DFT results

compound & system & theory & remark & result \\
\hline
O vacancy with added N near the interface of monoclinic HfO2(001) on amorphous SiO2 & 0.2 Å into the monoclinic HfO2 from interface 1 & r²SCAN & one site in one model; the defect moves or rebonds away from this site; not checked against measurements & passivation reaction energy (negative if exothermic) exchanging atoms with N2 molecules (Fermi level at mid-gap of monoclinic HfO2) 0.53 eV; passivation reaction energy (negative if exothermic) from NH3, releasing 3/2 H2 (Fermi level at mid-gap of monoclinic HfO2) 1.52 eV \\
O vacancy with one extra N atom near the interface between (001)-oriented bixbyite In2O3 and an amorphous Al2O3 overlayer & 5.2 Å into the amorphous Al2O3 from interface 1 & r²SCAN & one site in one model; a nearby site is lower; a lower state of another sort isn't counted; a lower structure may be missing; includes a wider rearrangement of the stack; not checked against measurements & ΔE_pass (vs. molecular N2, E_F at bixbyite In2O3 midgap, negative if exothermic) -1.21 eV; passivation reaction energy (negative if exothermic) from NH3, releasing 3/2 H2 (Fermi level at mid-gap of bixbyite In2O3) -0.22 eV \\
missing O atom with N added, near the boundary of amorphous Al2O3 on amorphous InGaZnO4 & 2.4 Å into the amorphous InGaZnO4 from interface 1 & r²SCAN & one site in one model; a nearby site is lower; a lower state of another sort isn't counted; a lower structure may be missing; includes a wider rearrangement of the stack; its depth differs with its charge; not checked against measurements & E_reaction (passivation, N2 reservoir) at E_F = E_midgap of amorphous InGaZnO4, negative for exothermic 2.06 eV; defect passivation energy using NH3 precursor, 3/2 H2 released, mid-gap Fermi level of amorphous InGaZnO4 (negative = energy released) 3.05 eV \\
missing O atom with N added, near the boundary of amorphous HfO2 on amorphous In3GaZn2O8 & 2.9 Å into the amorphous In3GaZn2O8 from interface 1 & HSE & one site in one model; includes a wider rearrangement of the stack; a lower structure may be missing; not checked against measurements & E_reaction (passivation, N2 reservoir) at E_F = E_midgap of amorphous In3GaZn2O8, negative for exothermic 3.14 eV; defect passivation energy using NH3 precursor, 3/2 H2 released, mid-gap Fermi level of amorphous In3GaZn2O8 (negative = energy released) 4.25 eV \\
missing O atom with N added, near the boundary of amorphous HfO2 on amorphous InGa3Zn2O8 & 1.0 Å into the amorphous HfO2 from interface 1 & r²SCAN & one site in one model; includes a wider rearrangement of the stack; a lower structure may be missing; not checked against measurements & E_reaction (passivation, N2 reservoir) at E_F = E_midgap of amorphous InGa3Zn2O8, negative for exothermic 1.55 eV; defect passivation energy using NH3 precursor, 3/2 H2 released, mid-gap Fermi level of amorphous InGa3Zn2O8 (negative = energy released) 2.54 eV \\
missing O atom with N added, near the boundary of amorphous Al2O3 on amorphous InGa3Zn2O8 & 0.8 Å into the amorphous InGa3Zn2O8 from interface 2 & r²SCAN & one site in one model; a lower structure may be missing; not checked against measurements & E_reaction (passivation, N2 reservoir) at E_F = E_midgap of amorphous InGa3Zn2O8, negative for exothermic 2.92 eV; defect passivation energy using NH3 precursor, 3/2 H2 released, mid-gap Fermi level of amorphous InGa3Zn2O8 (negative = energy released) 3.91 eV \\
missing O atom with N added, near the boundary of amorphous Al2O3 on amorphous InGaZn4O7 & 0.2 Å into the amorphous InGaZn4O7 from interface 2 & HISS & one site in one model; a lower structure may be missing; includes a wider rearrangement of the stack; not checked against measurements & E_reaction (passivation, N2 reservoir) at E_F = E_midgap of amorphous InGaZn4O7, negative for exothermic 1.09 eV; defect passivation energy using NH3 precursor, 3/2 H2 released, mid-gap Fermi level of amorphous InGaZn4O7 (negative = energy released) 2.31 eV \\
an O vacancy with added N near the interface of amorphous HfO2 on amorphous InGaZn4O7 & 0.9 Å into the amorphous InGaZn4O7 from interface 2 & HISS & one site in one model; a nearby site is lower; a lower state of another sort isn't counted; a lower structure may be missing; includes a wider rearrangement of the stack; not checked against measurements & E_reaction (passivation, N2 reservoir) at E_F = E_midgap of amorphous InGaZn4O7, negative for exothermic -2.56 eV; defect passivation energy using NH3 precursor, 3/2 H2 released, mid-gap Fermi level of amorphous InGaZn4O7 (negative = energy released) -1.33 eV \\
an O vacancy with added N near the interface of amorphous SiO2 on amorphous InGaZnO4 & 3.3 Å into the amorphous InGaZnO4 from interface 1 & HISS & one site in one model; includes a wider rearrangement of the stack; a lower structure may be missing; the passivant doesn't stay bonded at the defect; an unsure charge correction; its depth differs with its charge; not checked against measurements & E_reaction (passivation, N2 reservoir) at E_F = E_midgap of amorphous InGaZnO4, negative for exothermic 0.79 eV; defect passivation energy using NH3 precursor, 3/2 H2 released, mid-gap Fermi level of amorphous InGaZnO4 (negative = energy released) 2.02 eV \\
an O vacancy with added N near the interface of orthorhombic Hf0.5Zr0.5O2(100) on amorphous SiO2 & 0.3 Å into the orthorhombic Hf0.5Zr0.5O2 from interface 1 & r²SCAN & one site in one model; not checked against measurements & passivation reaction energy (negative if exothermic) exchanging atoms with N2 molecules (Fermi level at mid-gap of orthorhombic Hf0.5Zr0.5O2) 0.35 eV; passivation reaction energy (negative if exothermic) from NH3, releasing 3/2 H2 (Fermi level at mid-gap of orthorhombic Hf0.5Zr0.5O2) 1.34 eV \\
regular Si-Si bond with added N near the interface of nitrided SiO2 on Si(001) & 1.2 Å into the Si from interface 1 & r²SCAN & one site in one model; not checked against measurements & energy of passivation with N2 molecules as the source or sink of atoms (E_F midway between the Si VBM and CBM, negative if exothermic) -0.42 eV; passivation reaction energy ΔE_r (products minus reactants, NH3 source, 3/2 H2 by-product, E_F at mid-gap of Si) 0.57 eV \\
O vacancy with added N near the HfO2/Si(001) interface & 0.3 Å into the amorphous HfO2 from interface 1, the upper (001) face of Si against HfO2 & HSE & one site in one model; the defect moves or rebonds away from this site; a nearby site is lower; includes a wider rearrangement of the stack; not checked against measurements & energy of passivation with N2 molecules as the source or sink of atoms (E_F midway between the Si VBM and CBM, negative if exothermic) -1.85 eV; passivation reaction energy ΔE_r (products minus reactants, NH3 source, 3/2 H2 by-product, E_F at mid-gap of Si) -0.74 eV \\
missing O atom with N added, near the boundary of amorphous HfO2 on amorphous In2O3 & 6.5 Å into the amorphous In2O3 from interface 1 & r²SCAN & one site in one model; a lower structure may be missing; includes a wider rearrangement of the stack; not checked against measurements & E_reaction (passivation, N2 reservoir) at E_F = E_midgap of amorphous In2O3, negative for exothermic -1.15 eV; defect passivation energy using NH3 precursor, 3/2 H2 released, mid-gap Fermi level of amorphous In2O3 (negative = energy released) -0.16 eV \\